DFT results

Calculations on W2V2Si3Ge (No. 6) with HISS yield a calculated band gap of 0.0 eV.
With HSEsol, we obtain for WNb (No. 11) a calculated band gap of 0.0 eV.
With DFT (PBEsol), we obtain for ZnPt5 (No. 12) a calculated band gap of 0.0 eV.
With DFT-LDA, we obtain for TaCo2Al3 (No. 123) a calculated band gap of 0.0 eV.
With PBEsol+U, we obtain for Y2CuAu (Fm-3m) a calculated band gap of 0.0 eV.
With hybrid DFT (HSE06), we obtain for In2Sc2AlN5 (No. 160) a calculated band gap of 2.1 eV.
With DFT (PBEsol), we obtain for PdCu4Sn (No. 216) a calculated band gap of 0.0 eV.
Calculations on Mg2Zn3Se4Te (No. 44) (at 2 GPa) with TPSSh yield a calculated band gap of 2.2 eV.